Computed values

| Crystal | System | Method | Remark | net Ru growth per cycle at 100 °C [atoms/nm²] | net Ru growth per cycle at 200 °C [atoms/nm²] | net Ru growth per cycle at 300 °C [atoms/nm²] | net Ru growth per cycle at 400 °C [atoms/nm²] |
|---|---|---|---|---|---|---|---|
| thermal ALD of Ru on Ru(0001) from Ru(CH2CHCH2)2(cod), then CH3CH2I, then H2 | doses: 10 Pa for 2 s then 100 Pa for 10 s then 100 Pa for 10 s, with 5 s purges, cod: 1,5-cyclooctadiene | a mean-field microkinetic model on RPBE//rev-vdW-DF2 (worse than guessing on published processes) | this model missed its lab check; the model has no sink for the precursor's carbon, so any that stays limits growth; no growth of Ru, with solid C favoured; that may be false, as this functional puts deposition too far uphill | 0.00 | 0.00 | 0.00 | 0.00 |